Computed values

RbNaZnS2 (C2/c), +1.8% shear strain between [010] and [100] by r2SCAN -> theoretical bandgap 2.92 eV
pyroxene-type BiGaO3, +2.4% [001] uniaxial strain by DD-r2SCANH -> theoretical bandgap 3.84 eV
CdAg2TiS4 (I-4, No. 82) by r2SCAN -> theoretical bandgap 1.31 eV
CsKAg2O4 (C2, No. 5), ε_biax = -1% in the (001) plane by optB88-vdW -> theoretical bandgap 1.46 eV